Simulation summary

Compound	System	Theory	Remark	Energy relative to the rutile phase [meV per formula unit]
brookite cell of 8 TiO2 units with silicon on 3 of its titanium sites	one special quasirandom structure, stress-free	HSE06 on r²SCAN+rVV10 geometries	the same calculation in r2SCAN+rVV10 missed its lab check; these methods wrongly put other TiO2 phases below rutile; the brookite cell's phonons weren't tested	0.8